Simulation summary

LaNiC (space group P-1) by r2SCAN → DOS at EF 0.56 per eV per atom
Sc3Co2Si2 (space group Pbcm) by r2SCAN → DOS at EF 0.66 per eV per atom
Ba2Au2Ga (space group C2/m) by r2SCAN → DOS at EF 0.61 per eV per atom
V5Mo5Si6 (space group Amm2) by r2SCAN → DOS at EF 0.71 per eV per atom